gaseous [InCl3]2 (name: indium trichloride dimer) was studied in binary-encounter-Bethe (BEB) theory on Hartree-Fock orbitals with an ωB97M-V threshold (remark: not checked against measurements), where its total EI cross section (12 eV) equals 0.0698 Å², its total EI cross section (15 eV) equals 2.26 Å², its total EI cross section (20 eV) equals 8.04 Å², its total EI cross section (30 eV) equals 15.6 Å², its total EI cross section (50 eV) equals 22.1 Å² and its total EI cross section (70 eV) equals 23.6 Å².
the reaction Ir(acac)(CO)2(g) + [Al(N(CH3)2)3]2(g) → IrAl(s) + Al(N(CH3)2)2(acac)(g) + 2 HN(CH3)2(g) + 2 CH3NCH2(g) + 2 CO(g) (acac: acetylacetonate) was studied in ωB97M(2) with measured sublimation enthalpies and rev-vdW-DF2's formation energy of the solid (remark: the same calculation in ωB97M-V missed its lab check), where its Δ_rH(298 K) equals 2.92 eV.
Within scalar-relativistic r²SCAN, an isolated pair of neutral Ta and Ir atoms (lowest electronic state found) is found to have a splitting between the two lowest-energy electron configurations found (R = 0.45 Å) of 0.37 eV, a splitting between the two lowest-energy electron configurations found (R = 0.5 Å) of 0.71 eV, a splitting between the two lowest-energy electron configurations found (R = 0.6 Å) of 0.11 eV, a splitting between the two lowest-energy electron configurations found (R = 0.7 Å) of 0.36 eV, a splitting between the two lowest-energy electron configurations found (R = 0.8 Å) of 0.07 eV and a splitting between the two lowest-energy electron configurations found (R = 0.9 Å) of 0.40 eV.
Within HSE06, an adatom of H on free-standing monolayer PdS2 (pentagonal) (remark: such sites, shapes and spins missed their lab check) is found to have a height of the H atom above the outermost atomic plane (q = 0) of 1.56 Å, an atomic charge of H by Bader partitioning, total charge 0 of 0.00 e, a μ_spin, net, at charge -1 of 0.0 Bohr magnetons, a d(H–S) to the nearest neighbour at q = -1 of 1.46 Å and an atomic charge of H by Bader partitioning, total charge -1 of 0.22 e.
an O vacancy near the interface of amorphous SiO2 on amorphous InGaZnO4 (model 2) (0.5 Å into the amorphous InGaZnO4 from interface 1, at a site bonded to 1 In + 1 Si + 1 Zn) was studied in HSE06 (remark: one site in one model; one charge is only metastable; the glass itself may hold the carrier; includes a wider rearrangement of the stack; not converged with the cell's size; a lower structure may be missing; this method missed its lab check), where its (+2/+1) charge transition level above the VBM of amorphous InGaZnO4 equals 3.08 eV, its conduction band minimum of amorphous InGaZnO4 minus the (+2/+1) charge transition level equals -0.46 eV, its (+2/+1) charge transition level above the VBM of amorphous SiO2 equals 4.55 eV, its conduction band minimum of amorphous SiO2 minus the (+2/+1) charge transition level equals 2.92 eV, its (+2/0) charge transition level above the VBM of amorphous InGaZnO4 equals 2.80 eV and its conduction band minimum of amorphous InGaZnO4 minus the (+2/0) charge transition level equals -0.17 eV.
The etch step (*N)2(*NH)SiF + H2O(g) → (*N)2SiF(OH)···*NH2 (H2O adding across the Si-N back bond (to *NH); biaxially strained by -4%) on β-Si3N4(0001) (NH2: 6.0 nm⁻², NH: 6.0 nm⁻²) (A_cell = 1.38 nm²) was studied in RPBE//r²SCAN+rVV10 (remark: r2SCAN+rVV10 missed its lab check on barriers), where its activation energy from the adsorbed state equals 2.37 eV, its relative TS energy (separated reactants = 0) equals 2.22 eV and its energy barrier for the reverse reaction equals 0.82 eV.
the cleavage of the Ge–Ge bond in Ge(GeH3)F2-GeH3 (Ge cluster model) by F⁻ in aqueous solution (3 extra explicit H2O, [etchant] = 1 M, associative pathway) was studied in PBE0-D3(BJ)/SMD//B3LYP-D4 (remark: this method missed its lab check; no saddle was found, so a constrained structure stands in for it), where its relative Gibbs energy of TS1 (Ge-F formation, 25 °C, separated reactants taken as zero) equals 36.2 kJ/mol.
Sulfur replacing copper at the pure edge (1/2)⟨110⟩ dislocation in copper [Fm-3m] (b = 1/2⟨110⟩, line direction ⟨112⟩, slip plane (111), defect spacing of 8.7 Å along the line) was studied in PBEsol, where its shortest interatomic distance to S in the bulk crystal equals 2.54 Å and its Lowdin charge of S, bulk equals -0.65 e.